Computed values

compound & symmetry & case & theory & result \\
\hline
BaPO$_{2}$I & Cmcm & - & SevenNet-0 (machine-learned potential) & mean atomic volume 23.6 A^3/atom \\
IrRh & Pmmm & -1% uniaxial strain along [001] & optB88-vdW & average DOS within approximately ±0.2 eV of the Fermi level 1.135 states/eV per atom \\